First-principles data

Task: estimate the MACE-MPA-0 (machine-learned potential) result for Mg2CdZn3S6 [P3m1].
Answer: heat of formation -1.0 eV per atom

Task: estimate the DFT-PBE result for Al3PAsSb [P3m1].
Answer: heat of formation -0.4 eV per atom